| Crystal | Case | Method | Remark | Result | observed |
|---|---|---|---|---|---|
| Mg and Ge co-doped wurtzite AlN (16.7% and 16.7% of cation sites, respectively) | stress-free, Al₃₂Mg₈Ge₈N₄₈ SQS supercell, one configuration | DFT-r2SCAN | not checked against measurements | unit-cell edge length a 3.151 angstrom; c-axis length 5.055 angstrom | - |
| Y- and Nb-codoped o-HfO₂ (Pca2₁), Y at 6.25% and Nb at 6.25% of the cation sublattice | stress-free, Hf₂₈Y₂Nb₂O₆₄ SQS supercell, one configuration | DFT (LDA) | not checked against measurements | unit-cell edge length a 5.189 angstrom; lattice constant b 4.989 angstrom; c-axis length 5.009 angstrom | - |
| (Al + P)-doped rutile TiO₂ (16-f.u. cell, Ti sites substituted with 1 Al and 1 P) | lowest-energy configuration found, relaxed to zero stress, space group P1, parent rutile axes with a ≤ b | DFT-PBEsol | not checked against measurements; the rutile cell can't hold a distortion that may lower it | unit-cell edge length a 4.618 angstrom; lattice parameter b 4.639 angstrom; cell length c 2.920 angstrom; V/Z 31.27 Å3; max. cell-angle deviation from 90° 0.7 deg | - |
| body-centered cubic W | - | RPBE | - | lattice parameter along the a axis 3.197 angstrom | a = 3.155 Å (bcc) |
| wurtzite GaN with Be on 2.08% of the cation sites and O on 2.08% of the anion sites | stress-free, one quasi-random Ga47BeN47O cell | DFT-r2SCAN | not checked against measurements | unit-cell edge length a 3.179 angstrom; c-axis length 5.171 angstrom | - |
| polar orthorhombic (Pca21) Hf0.5Zr0.5O2 with Sr on 3.12% of the cation sites and compensating vacancies on 1.56% of the O sites | (111) film at -1% biaxial strain, one quasi-random Zr16Hf15SrO63 cell | DFT-PBEsol | not checked against measurements | unit-cell edge length a 5.229 angstrom; lattice constant b 5.025 angstrom; c-axis length 5.064 angstrom | - |
| wurtzite-structure Al₀.₇₅Sc₀.₂₅N with 6.25% cation-site occupancy by silicon and 2.08% charge-compensating metal-site vacancies | (0001) film, -2% biaxial strain, one Al₃₂Sc₁₂Si₃N₄₈ SQS | DFT-r2SCAN | not checked against measurements | unit-cell edge length a 3.151 angstrom; c-axis length 5.096 angstrom | - |
| layered hexagonal (held flat) Al0.75Sc0.25N with Y on 8.33% of the cation sites | clamped to the wurtzite phase's (0001) plane at +2% biaxial strain, one quasi-random Al32Sc12Y4N48 cell | DFT-PBEsol | not checked against measurements | unit-cell edge length a 3.356 angstrom; c-axis length 4.447 angstrom | - |